Simulation summary

crystal & case & method & remark & ΔH_298K for the reaction [eV] \\
\hline
WCl5(g) + 5/3 NH3(g) → W(s) + 5/6 N2(g) + 5 HCl(g) & - & ωB97M-V with measured sublimation enthalpies & this method missed its lab check & 0.70 \\
reaction Cu(P(CH3)3)Cp(g) + Al(CH3)3(g) → Cu(s) + Al(CH3)2Cp(g) + P(CH3)3(g) + 1/2 C2H4(g) + 1/2 H2(g) & - & ωB97M(2) with measured sublimation enthalpies & the same calculation in ωB97M-V missed its lab check & 0.49 \\
the reaction Co(iPr-dad)2(g) + Si2Cl6(g) + H2(g) → CoSi2(s) + 6 C2H4(g) + 4 HCN(g) + 6 HCl(g) & iPr-dad: 1,4-diisopropyl-1,4-diazabutadiene & ωB97M-V with measured sublimation enthalpies and rev-vdW-DF2's formation energy of the solid & this method missed its lab check & 12.07 \\
reaction NbH3Cp2(g) + 4 SiH3Cl(g) → NbSi2(s) + 2 CpH(g) + 2 SiH2Cl2(g) + 9/2 H2(g) & - & ωB97M-V with measured sublimation enthalpies and rev-vdW-DF2's formation energy of the solid & this method missed its lab check & -1.33 \\
the reaction 2 Ni(acac)2(g) + 7 AlH3(N(CH3)3)(g) → Ni2Al3(s) + 4 AlH2(acac)(g) + 7 N(CH3)3(g) + 13/2 H2(g) & acac: acetylacetonate & ωB97M(2) with measured sublimation enthalpies and rev-vdW-DF2's formation energy of the solid & the same calculation in ωB97M-V missed its lab check & -6.92 \\
reaction Cu(hfac)(vtms)(g) + 3 AlH3(N(CH3)3)(g) → CuAl2(s) + AlH2(hfac)(g) + vtms(g) + 3 N(CH3)3(g) + 7/2 H2(g) & hfac: hexafluoroacetylacetonate, vtms: vinyltrimethylsilane, SiC5H12 & CCSD(T) with measured sublimation enthalpies and rev-vdW-DF2's formation energy of the solid & - & -0.87 \\
the reaction Co(CH2CHCH2)(CO)3(g) + 9/2 O2(g) → Co(s) + 6 CO2(g) + 5/2 H2(g) & - & ωB97M(2) with measured sublimation enthalpies & the same calculation in ωB97M-V missed its lab check & -17.59 \\
the reaction Pt(MeCp)(CH3)3(g) + CH3CH2OH(g) → Pt(s) + cyclo[C(CH2)CHCHCHCH](g) + CH3CHO(g) + 3 CH4(g) & - & ωB97M(2) with measured sublimation enthalpies & the same calculation in ωB97M-V missed its lab check & -1.11 \\
2 Ni(PF3)4 (g) + 4 SiHCl3 (g) → Ni2Si (s) + 3 SiCl4 (g) + 8 PF3 (g) + 2 H2 (g) & - & CCSD(T) with measured sublimation enthalpies and rev-vdW-DF2's formation energy of the solid & - & 1.98 \\
reaction 13/2 [Al(N(CH3)2)3]2(g) + 12 Ti(CH3)Cl3(g) → Ti3Al(s) + 12 Al(N(CH3)2)2(CH3)(g) + 9 TiCl4(g) + 15 CH3NCH2(g) + 15/2 H2(g) & - & ωB97M(2) with measured sublimation enthalpies and rev-vdW-DF2's formation energy of the solid & the same calculation in ωB97M-V missed its lab check & 31.21 \\
the reaction Ti(C6H6)2(g) + SiCl4(g) + 2 H2(g) → TiSi(s) + 2 C6H6(g) + 4 HCl(g) & - & ωB97M-V with measured sublimation enthalpies and rev-vdW-DF2's formation energy of the solid & this method missed its lab check & 0.68 \\
reaction Ni(iPr-amd)2(g) + 2 SiH2I2(g) → NiSi2(s) + 2 CH3CH(CH3)NCHCH3(g) + 2 CH3CN(g) + C2H2(g) + 2 H2(g) + 4 HI(g) & iPr-amd: N,N'-diisopropylacetamidinate & ωB97M(2) with measured sublimation enthalpies and rev-vdW-DF2's formation energy of the solid & the same calculation in ωB97M-V missed its lab check & 5.73 \\
reaction 2 Ru(Me-amd)2(CO)2(g) + 6 SiH3Cl(g) → Ru2Si3(s) + 4 CH3NCCH2(g) + 3 SiCl2(g) + 4 HCN(g) + 4 CO(g) + 15 H2(g) & Me-amd: N,N'-dimethylacetamidinate & ωB97M-V with measured sublimation enthalpies and rev-vdW-DF2's formation energy of the solid & this method missed its lab check & 14.31 \\
the reaction Cu(P(CH3)3)(acac)(g) + [AlI3]2(g) + 2 H2(g) → CuAl(s) + Al(acac)I2(g) + P(CH3)3(g) + 4 HI(g) & acac: acetylacetonate & ωB97M-V with measured sublimation enthalpies and rev-vdW-DF2's formation energy of the solid & this method missed its lab check & 1.79 \\
the reaction 3 MoF6(g) + 7 SiH3CH3(g) → Mo3Si(s) + 6 SiF3CH3(g) + 21/2 H2(g) + CH3(g) & - & ωB97M(2) with measured sublimation enthalpies and rev-vdW-DF2's formation energy of the solid & the same calculation in ωB97M-V missed its lab check & -25.39 \\
reaction 1/2 [ScI3]2(g) + 5/2 SiH3CH3(g) → ScSi(s) + 3/2 SiI2(g) + 5/2 H2(g) + 5/2 CH4(g) & - & CCSD(T) with measured sublimation enthalpies and rev-vdW-DF2's formation energy of the solid & - & 2.80 \\
molybdenum growth reaction MoCl5(gas) + 5/6 Al(CH3)3(gas) → Mo(solid) + 5/6 AlCl3(gas) + 5/2 CH3Cl(gas) & - & ωB97M-V with measured sublimation enthalpies & this method missed its lab check & -2.92 \\